Calculated properties

Calculations on RuO₄ (space group No. 15) (+1.5% biaxial strain in the (100) plane) with r2SCAN+D3(BJ) yield a lattice constant a of 9.098 Å, a lattice constant b of 4.372 Å, a lattice constant c of 8.395 Å, a density of 3.690 g/cm³, a mean distance to the nearest neighbour of 1.689 Å and a shortest distance from Ru to its first shell of neighbours of 1.688 Å. In the lab, unstrained RuO4 (monoclinic, C2/c) shows a density of 3.29 g/cm³ (298 K). Calculations on Cu₁₀ScSr (space group No. 191) (at 8 GPa) with PBE yield a density of states within about 0.4 eV of the Fermi level of 0.486 states/eV per atom.